DFT results

Compound & Space group & Theory & V/N [Å^3/atom] \\
\hline
Y$_3$NiAlS$_7$ & P6$_3$ & r2SCAN & 20.4 \\
YAsSe & P4/nmm & r2SCAN+rVV10 & 22.0 \\